First-principles data

LuScSi2O7 (C2), +3.6% biaxial strain in the (100) plane by DFT-r2SCAN -> theoretical band gap 4.94 eV
AgInBr2 (P-3m1), +3% biaxial strain in the (0001) plane by B3LYP -> theoretical band gap 2.64 eV